Calculated properties

Within rev-vdW-DF2, an atomically thin sheet of ScSiTe3 (P-31m, no. 162) (layer number N = 1) is found to have an ionization potential of 5.47 eV. Within PBEsol0, CdTe (Pmmn, no. 59) is found to have a theoretical maximum bandgap in the neighbourhood of the Fermi energy of 2.064 eV and a theoretical energy gap between occupied and unoccupied states of 2.064 eV. In experiments on CdTe (F-43m), the band gap is 1.45 eV (298 K). Within hybrid DFT (HSE06), the (110) surface of Ba2Ca3Ag2 (C2/m) (8.4 Å film) is found to have an E_vac − E_F of 2.53 eV. A chlorine-for-fluorine substitution in RaFAt (P4/nmm, no. 129) (substituted fraction x = 1/8) was studied in DFT (r2SCAN), where its ΔE_sub equals 2.42 eV.